DFT results

Crystal & Space group & Functional & Energy relative to the composition-weighted average of CdGaBiTe and CdAlBiTe in their R3m forms [meV per atom] \\
\hline
ordered CdAl₀.₅Ga₀.₅BiTe & Pm, No. 6 & PBEsol & 0.882 \\